Simulation summary

RPBE predicts that an O vacancy near the interface of monoclinic HfO2(001) on amorphous SiO2 (2.2 Å into the amorphous SiO2 from interface 1, total charge 0, reaction: among the atoms of Si-Si + a free H atom, a step that breaks Si-Si and Si-O and forms Si-H) (remark: one path at one site in one model; the start is hardly a minimum; not checked against measurements) has an energy of the initial state relative to the neutral site alone and a free H atom of 0.01 eV.